We ran derived from HSE06, and from the study of self-trapping (r2SCAN+rVV10, with the carrier's self-interaction removed), with any spin-orbit correction on KNaSbAsF10 (space group P1) and found that its calculated conduction band minimum relative to the small hole polaron level, with any spin-orbit correction to Eg is 1.46 eV.